Simulation summary

With PBEsol, we obtain for TiSiO4 (P2) (-3% uniaxial strain along [001]) a longest distance from O to its first shell of neighbours of 1.813 Å and a mean transverse strain of 0.162 %.